Computed values

As5Ga4In2P (P3m1), Pb incorporated on the In sublattice (next to 1 As and 3 P), dopant: Pb, 25% | r²SCAN+rVV10 (remark: doubtful) | total spin moment ms of the cell 0.444 Bohr magnetons | maximum spin magnetic moment on a single atom 0.112 Bohr magnetons
Zr2PtS6 (C2/m) | HSE06+D3(BJ) | computed energy gap 2.01 eV